First-principles data

Within r2SCANh, of the electrons alone, at long wavelengths, hexagonal sodium zinc arsenate (NaZnAsO$_{4}$) (space group P6$_{3}$) is found to have an optical birefringence of 0.029 and a real part of the refractive index of 1.645.
CuPt-ordered GaAlAs2 (space group R3m) was studied in HSE06+D3, where its atomic volume equals 22.1 Å^3/atom.
Within r²SCAN, a (2 1 0) slab of cubic V$_{3}$Re (space group Fm$\bar{3}$m) is found to have an E$_{surf}$ of 3.27 J m-2.
Within r2SCAN's bands fitted to HSE06's (with spin-orbit coupling), monoclinic Tl$_{2}$Hg$_{3}$Te$_{4}$ (space group C2/c) is found to have a band gap used in the calculation (HSE06 with spin-orbit coupling) of 1.13 eV.
Within r2SCAN+rVV10, from the Fermi surface, hexagonal In$_{2}$Nb$_{3}$Se$_{4}$S$_{2}$ (space group P$\bar{6}$m2) is found to have an average plasma frequency of 2.00 eV.
Within r²SCAN, hexagonal Ni$_{3}$Zn$_{4}$ (space group P6$_{3}$/m) is found to have an atomic volume of 11.9 Å^3/atom.
monoclinic strontium dialuminate (SrAl$_{4}$O$_{7}$) (space group C2/c) was studied in r²SCAN, where its phononic thermal conductivity κ$_{ph}$ parallel to the crystallographic a axis at 300 K from the BTE at the r2SCAN level equals 7.23 W/m-K, its phonon thermal conductivity along b at 300 K from r²SCAN Boltzmann transport calculations equals 7.04 W/m-K, its c-axis phonon thermal conductivity κ$_{ph}$ at T = 300 K (Boltzmann transport equation, r²SCAN meta-GGA) equals 10.85 W/m-K, its phonon MFP at 50% of cumulative κ$_{L}$ at 300 K from the Boltzmann transport equation with r2SCAN equals 52.7 nm, its mean κ$_{lat}$ at 300 K with no phonon–isotope scattering (r2SCAN phonon BTE) equals 8.44 W/m-K and its Γ$_{4ph}$/Γ$_{total}$ of heat-carrying phonons at 300 K (r2SCAN, BTE) equals 5.0 %.
Within r²SCAN, orthorhombic titanium monoboride (TiB) (space group Pnma) is found to have a density ρ of 4.60 g/cm³, a ΔE vs. competing phases of -19 meV/atom, a crystal binding energy relative to isolated atoms of 6.33 eV atom⁻¹ and a D(E$_{F}$) of 0.45 per eV per atom. Experimentally, it has a density of 4.56 g/cm³ (orthorhombic, theoretical density) and a cohesive energy of 279 kcal/mol, or 6.05 eV per atom (298 K).